At the rev-vdW-DF2//r2SCAN+rVV10 level, MoO2Cl2/GaN(10-10)-(NH2,H) with one NH2 on every top Ga and one H on every top N (coverage 1.01 per nm², intact) (remark: not checked against measurements) shows an adsorption energy (negative if bound) of -1.44 eV. At the ωB97X-D3(BJ) level, the gas-phase protolysis NiCp2 + CH3CH2OH → Ni(CH3CH2O)Cp + CpH shows an entropy of reaction at 298 K and 1 bar of 34.8 J/(mol K) and a ZPE contribution to the enthalpy of reaction of -1.2 kJ/mol. According to RPBE//r2SCAN+rVV10, the reaction O-Si(OEt)3* + H2O + H2O → O-Si(OH)(OEt)2* + EtOH + H2O (co-reactant's ligand exchange; following O-H* + Si(OEt)4 → O-Si(OEt)3* + EtOH; the grafted Si is bonded to one O of the surface) on silanol-terminated SiO2(101) in the α-cristobalite structure, αOH = 4.9 OH/nm² (single silanols only) (1.63 nm² cell) (remark: not checked against measurements) has a pre-reaction co-adsorption energy of both molecules, negative for binding of -0.59 eV, an overall reaction energy, from separated reactants to separated products of -0.18 eV, an energy of the separated products relative to the separated reactants, at the best site found of -0.16 eV, a reaction energy ΔE, separated reactants → adsorbed products (before desorption) of 0.26 eV and a desorption energy E_des of both volatile products of -0.44 eV. According to hybrid DFT (HSE06), interstitial hydrogen close to the interface between pseudomorphic In0.5Ga0.5P and GaAs(001) (0.4 Å into the GaAs from interface 1, bonded to 1 P at charge +1, bonded to 1 Ga at charge -1) (remark: one site in one model; shallow levels aren't counted; its depth differs with its charge) has a stable charge state at the VBM of GaAs of 1 e and a stable defect charge state at EF = EC of GaAs of -1 e.